DFT results

At the PBE0 level, trigonal ordered MoS0.5SeTe0.5 [P3m1] shows a calculated widest band gap in the vicinity of the Fermi level of 1.628 eV and a calculated highest occupied to lowest unoccupied eigenvalue gap of 1.628 eV. At the HSEsol level, trigonal Ga3PAs2 [P3m1] (+0.5% in-plane biaxial strain, (0001)-oriented (pseudocubic {111})) shows a calculated widest band gap in the vicinity of the Fermi level of 1.310 eV and a calculated highest occupied to lowest unoccupied eigenvalue gap of 1.310 eV. At the WC level, orthorhombic ordered Mg0.75Zn0.25O [Cmmm] shows a calculated widest band gap in the vicinity of the Fermi level of 3.150 eV and a calculated highest occupied to lowest unoccupied eigenvalue gap of 3.150 eV. According to PBE0, neutral hydrogen in an interstitial position (H(i)) in orthorhombic ordered K0.2Na0.8Cl [Immm] (30-atom supercell) has a calculated widest band gap in the vicinity of the Fermi level of 4.459 eV, a calculated highest occupied to lowest unoccupied eigenvalue gap of 4.459 eV, a total magnetic moment per cell of 1 Bohr magnetons and a largest local spin magnetic moment μ_spin of 0.347 Bohr magnetons. At the HSE06@PBE level, Ca3PbF8 [P4/mmm] shows a calculated widest band gap in the vicinity of the Fermi level of 6.053 eV and a calculated highest occupied to lowest unoccupied eigenvalue gap of 6.053 eV. At the r²SCAN level, InAlN2 [R-3m] shows a calculated widest band gap in the vicinity of the Fermi level of 2.265 eV and a calculated highest occupied to lowest unoccupied eigenvalue gap of 2.265 eV. In the lab, Al0.5In0.5N (alloy, wurtzite, P63mc) shows an optical gap of 2.56 eV (film, sputtered on sapphire, degenerate n-type 10^20-10^21 cm-3, Burstein-Moss shifted). At the PBEsol+D3 level, Se substituting for S (site 2 of 3) in Li2CdSnS4 [Pmn21] (1 in 16) shows a calculated widest band gap in the vicinity of the Fermi level of 1.771 eV and a calculated highest occupied to lowest unoccupied eigenvalue gap of 1.771 eV. Experiment gives undoped Li2CdSnS4 (orthorhombic, Pmn21) a band gap of 3.26 eV. At the LDA level, phosphorus on the arsenic site (P(As)) in WZ AlAs (1 out of 18) shows a calculated widest band gap in the vicinity of the Fermi level of 1.634 eV and a calculated highest occupied to lowest unoccupied eigenvalue gap of 1.634 eV. Experimentally, undoped AlAs (phase not stated) has a band gap of 2.2 eV (at 0 or 4 K). At the GGA-PBE level, indium on the tin site (In(Sn)) in cubic perovskite SnBaO3 (1 out of 8) shows a calculated widest band gap in the vicinity of the Fermi level of 0.892 eV and a calculated highest occupied to lowest unoccupied eigenvalue gap of 0.000 eV. In the lab, undoped SnBaO3 (perovskite, Pm-3m) shows a band gap of 3.1 eV. According to PBE0@PBE, Br substituting for Cl (site 2 of 2) in Mg4AsCl5 [P31m] (1 in 15) has a calculated widest band gap in the vicinity of the Fermi level of 4.238 eV and a calculated highest occupied to lowest unoccupied eigenvalue gap of 4.238 eV. At the rev-vdW-DF2 level, antimony on the germanium site (Sb(Ge)) in rhombohedral GeBi2Te4 [R-3m] (1 out of 4) shows a calculated widest band gap in the vicinity of the Fermi level of 0.287 eV and a calculated highest occupied to lowest unoccupied eigenvalue gap of 0.000 eV. Experiment gives undoped GeBi2Te4 (R-3m) a band gap of 0.18 eV. According to GGA-PBE, gallium on the aluminum site (Ga(Al)) (next to 4 As) in tetragonal Al3PAs2 [I-4m2] (1 out of 15) has a calculated widest band gap in the vicinity of the Fermi level of 1.481 eV and a calculated highest occupied to lowest unoccupied eigenvalue gap of 1.481 eV.